Simulation summary

monoclinic hafnia in P2_1/c, Ta incorporated on the Hf sublattice adjacent to C incorporated on the O sublattice, charge +2, spin 1/2, on the O site with 3 Hf at a mean 2.08 Å, about C1 symmetry, nucleus: Ta with 6 O at 1.98 to 2.19 Å and 1 C at 2.05 Å, part of the defect, 2.05 Å from the atom with the most spin by r²SCAN on HSE06 geometries => net spin on the atom (in its Voronoi cell) 0.046 electrons